DFT results

Q: What does DFT (r2SCAN) give for monoclinic Ba2SrSi3O9 (C2/c)?
A: The formation energy per atom is -3.24 eV/atom.